DFT results

When the (100) surface of LiSc3Te4 (I4/mmm) is calculated with RPBE, the adsorption energy of whole NH3 in RPBE is -0.68 eV.

When a (10-14)-oriented ZnPrGe surface (P63/mmc, no. 194) is calculated with RPBE, the adsorption energy of whole NH3 in RPBE is -0.68 eV.

When a (001)-oriented GaNi3Tm4 surface (Pmm2, no. 25) is calculated with RPBE, the adsorption energy of whole NH3 in RPBE is -0.59 eV.

We ran RPBE on a (201)-oriented Th4Si3S surface (Cmmm, no. 65) and found that its adsorption energy of whole NH3 in RPBE is -0.73 eV.

We ran RPBE on the (105) surface of Th5As4Se (Immm) and found that its adsorption energy of whole NH3 in RPBE is -0.68 eV.

We ran RPBE on a (100)-oriented ordered Hf0.75Zr0.25C surface (Pm-3m, no. 221) and found that its adsorption energy of whole NH3 in RPBE is -0.51 eV.

When a (102)-oriented SnIn2MgAs4 surface (I-42m, no. 121) is calculated with RPBE, the adsorption energy of whole NH3 in RPBE is -0.85 eV.